Al0.8125Ga0.1875N/Al0.5625Ga0.4375N on GaN(0001) was studied in HSE06 with spin–orbit coupling (remark: this method failed a lab check: barrier for holes), where its VBM of Al0.8125Ga0.1875N relative to Al0.5625Ga0.4375N equals -0.093 eV. the AgNbO3/KTaO3 interface grown on KTaO3(001) was studied in a dielectric-dependent hybrid with spin–orbit coupling, where its VBM of AgNbO3 relative to KTaO3 equals 0.863 eV, its computed Eg(AgNbO3) equals 2.241 eV and its computed Eg(KTaO3) equals 3.775 eV. PbTiO3/K0.5Ag0.5NbO3 on PbTiO3(001) was studied in a dielectric-dependent hybrid with spin–orbit coupling, where its VBM of PbTiO3 relative to K0.5Ag0.5NbO3 equals 0.653 eV, its computed Eg(PbTiO3) equals 2.467 eV and its computed Eg(K0.5Ag0.5NbO3) equals 2.703 eV. the Ga0.75Al0.25N/Ga0.5Al0.5N interface grown on Ga0.75Al0.25N(0001) was studied in HSE06 with spin–orbit coupling (remark: this method failed a lab check: barrier for holes), where its VBM of Ga0.75Al0.25N relative to Ga0.5Al0.5N equals 0.175 eV. Within a dielectric-dependent hybrid with spin–orbit coupling, β-AlIn0.5Ga0.5O3/β-Al0.25In0.25Ga1.5O3 on β-Ga2O3(010) (remark: this method failed a lab check: barrier for holes) is found to have a VBM of β-AlIn0.5Ga0.5O3 relative to β-Al0.25In0.25Ga1.5O3 of -0.078 eV. the Al0.9375In0.0625N/GaN interface grown on Al0.9375In0.0625N(0001) was studied in HSE06 with spin–orbit coupling (remark: this method failed a lab check: barrier for holes), where its VBM of Al0.9375In0.0625N relative to GaN equals -0.680 eV. Within a dielectric-dependent hybrid with spin–orbit coupling, β-Al1.25In0.5Ga0.25O3/β-Al0.25Ga1.75O3 on β-Al1.25In0.5Ga0.25O3(001) (remark: this method failed a lab check: barrier for holes) is found to have a VBM of β-Al1.25In0.5Ga0.25O3 relative to β-Al0.25Ga1.75O3 of -0.177 eV. the SrZrO3/BiY0.75Sc0.25O3 interface grown on Ca0.5Pb0.5ZrO3(001) was studied in a dielectric-dependent hybrid with spin–orbit coupling, where its VBM of SrZrO3 relative to BiY0.75Sc0.25O3 equals -1.414 eV, its computed Eg(SrZrO3) equals 5.912 eV and its computed Eg(BiSc0.25Y0.75O3) equals 3.583 eV.